Calculated properties

* AgCuIn2Se4 (I-42m), (100) surface, 11.8 Å film: HSE conduction band minimum below the vacuum level 5.22 eV
* SrPd3Si (P4/nmm), neutral Sr vacancy, 40-atom cell, from the pure elements: GGA-PBEsol (remark: doubtful) ΔE$_f$ 4.22 eV
* Sc2ZrIn (I-4m2), (100) surface, 4.3 Å film: LDA E$_{vac}$ − E$_F$ 2.73 eV
* Mg$_5$Rh$_4$Bi (P4/mmm, no. 123), Pt replacing Rh (14-fold site), 1-in-16 replacement: rev-vdW-DF2 (remark: doubtful: it includes the strain energy of another functional's geometry) substitution energy -0.98 eV
* SrPdF$_6$ (R$\bar{3}$, no. 148), neutral interstitial H atom, simulation box of 32 atoms: r2SCAN+D3(BJ)-ATM net spin magnetisation per cell 1 Bohr magnetons, highest spin magnetic moment among all atomic sites 0.652 Bohr magnetons
* tetragonal perovskite KMnF$_3$ (I4/mcm, no. 140): GGA-PBEsol (remark: not the ground state) total magnetic moment per atom 1.00 Bohr magnetons per atom
* Al3PSb2 (Pm): DD-RSH-CAM calculated widest gap in the density of states around E$_F$ 1.291 eV, calculated electronic gap between occupied and empty levels 1.291 eV
* LaCoPoO6 (P312): GGA-PBEsol bulk modulus 140 GPa